According to PBEsol, CaZr2Ni2 (I4/mmm) (in the unit cell of CaZr2Ir2) (remark: without LO-TO splitting) has a highest zone-center phonon frequency of 203 cm⁻¹.
According to HSE06+D3(BJ), ordered Ta0.5Nb1.5CSe2 (Cm) has a calculated band gap of 0.0 eV.